Calculated properties

crystal & space group & case & theory & result \\
\hline
TiNb$_4$Sn$_2$Si & I4/mcm, no. 140 & $\mathrm{He_{i}}$ & DFT-r2SCAN & E$_{bind}$ (single He interstitial) -2.83 eV; effective volume of one added helium atom 6.1 Å^3; change in total magnetization of the cell upon insertion of one He atom 0.00 μB \\
Ba$_2$ZnAsN & P2$_1$/m, no. 11 & - & r2SCAN+rVV10 & average volume per atom 25.7 Å3/atom \\